Computed values

CuF6Tl2Zn in I4/mmm | r2SCAN+U | largest sphere-integrated spin magnetisation 0.80 Bohr magnetons